Calculated properties

hexagonal gallium mononitride, H–P complex (H_{i}–P_{N}), charge 0, spin 1/2, about Cs symmetry, nucleus: Ga with 3 N at 1.93 to 1.94 Å and 1 P at 2.27 Å, 3.95 Å from the atom with the most spin
functional: HSE06
remark: this charge is never the stable one; the isotropic part lacks core polarization
gallium-69 hyperfine parameter along the principal axis of weakest coupling: 623 MHz
intermediate-magnitude principal value of the ⁶⁹Ga hyperfine tensor: 623 MHz
⁶⁹Ga A-tensor eigenvalue of largest magnitude: 767 MHz